the reaction Mo(NH)I3* → MoI3* + NH* on Mo/N-terminated β-Mo2N(001) / harmonic transition-state theory on rev-vdW-DF2 (remark: this method missed its lab check on barriers; the program warned about an electronic state; only an estimate, as no saddle converged) / log10 of the forward rate constant in s⁻¹ (200 °C) 3.2 / log10 of the forward rate constant in s⁻¹ (300 °C) 4.9 / log10 of the forward rate constant in s⁻¹ (400 °C) 6.1